| formula | system | functional | remark | solution energy (taking up fluorite CeO2 and giving off monoclinic HfO2) [eV per Ce] |
|---|---|---|---|---|
| substrate-free HfO₂ film with a thickness of 6 cation layers, cut parallel to the (001) plane of the polar Pca21 crystal | Ce-doped in the outermost cation plane of the negative polar face, 1 Hf replaced per 1×2 cell of 52 Å², 2 H⁺ per cell added to that face and 2 OH⁻ to the positive face, polar axis c | r2SCAN on r2SCAN+rVV10 geometries | not checked against measurements | -0.511 |